freestanding (100)-oriented film of GeO2 in the α-PbO2 structure (Pbcn, 6 cation layers thick), top and bottom surfaces each with 1 HF added per 25 Å², Miller indices of the 4.3 × 5.3 × 4.8 Å cell | r2SCAN+rVV10 (remark: not checked against measurements) | change from the bulk in the spacing between cation layers 1 and 2 (counted from the surface, mean of both faces): -0.5 % | change from the bulk in the spacing between cation layers 2 and 3 (counted from the surface, mean of both faces): -0.2 % | change from the bulk in the spacing between cation layers 3 and 4 (counted from the surface, mean of both faces): 0.1 %
a free-standing (001) film of 6 cation layers cut from polar orthorhombic (Pca21) ZrO2, polar axis c, with 1 HCl taken up on each face per 27 Å² cell, faces named by its polarization as cut | r2SCAN+rVV10 (remark: not checked against measurements; the film left that phase as it relaxed, and what it became depends on the search) | change from the bulk in the spacing between cation layers 1 and 2 (counted from the polarization's positive face): 3.3 % | change from the bulk in the spacing between cation layers 2 and 3 (counted from the polarization's positive face): 2.7 % | change from the bulk in the spacing between cation layers 4 and 5 (counted from the polarization's positive face): 2.4 % | change from the bulk in the spacing between cation layers 5 and 6 (counted from the polarization's positive face): 1.1 %